DFT results

Formula & Space group & Case & Theory & Remark & Theoretical Eg [eV] \\
\hline
Ti2NbAl5 intermetallic & I4/mmm & (1 0 0) facet, 9.8 Å film & HISS & - & 0.0 \\
Sr2NiPdSe4 (strontium nickel palladium selenide) & C2/m & - & B1WC & doubtful & 1.1 \\
SrRh2Ga2 intermetallic & Fddd & (0 1 0) facet, 7.8 Å film & r2SCAN & - & 0.0 \\
Mg3Tl4Al2 & C2/m & - & PBEsol & - & 0.0 \\
MnCo5 intermetallic & P4/mmm & (1 1 0) facet, 10.3 Å film & PBEsol & doubtful & 0.0 \\
Zr3Ru4Ga intermetallic & C2/m & - & r2SCAN & - & 0.0 \\
Fe2Co4InGa intermetallic & P4/mmm & - & LDA & - & 0.0 \\
Ca2RuCoSn4 intermetallic & Pm & - & optB88-vdW & - & 0.0 \\
NaBa4Ta3O12 (sodium barium tantalum oxide) & Im-3m & - & B3PW91 & - & 4.9 \\
AuAsTe(1 0 0) surface & C2/m & 11.8 Å film & HSE06 & - & 0.0 \\
Pt2ZnGa2 intermetallic & P4/mbm & (1 0 0) facet, 3.5 Å film & HSE06 & - & 0.0 \\
Bi4SnSiO10 & Cm & - & r2SCAN & - & 2.7 \\
Ta3Mo2 intermetallic & I4/mmm & (1 1 0) facet, 6.8 Å film & HSE06 & - & 0.0 \\
Ta2Nb2As7P & P1 & - & r2SCAN & - & 0.0 \\
WMoSSe3 & P21/m & - & HSE06+D3 & - & 1.5 \\
Zr4NO & I41md & - & r2SCAN & - & 0.0 \\